{"formula": "alpha-Al2O3", "sg": "R-3c", "case": "interstitial Ru, in its lowest form at each charge", "xc": "HSE06", "remark": "not checked against measurements", "(+2/+1) CTL above the VBM [eV]": 5.38, "pressure coefficient of ε(+2/+1) − E_V [meV/GPa]": 4, "pressure coefficient of the energy separation from the (+2/+1) level up to the CBM [meV/GPa]": 47}